Simulation summary

Q: What does r2SCAN+rVV10 give for PtSb2S4 (space group P21/m)?
A: The calculated smallest direct band-gap energy Eg,dir is 0.58 eV.